Calculations on Pt3GeBi5(10-10) (#157) (17.1 Å thin film) with DFT (PBEsol) (remark: doubtful) yield a density of states within about 0.2 eV of the Fermi energy of 0.518 states/eV per atom.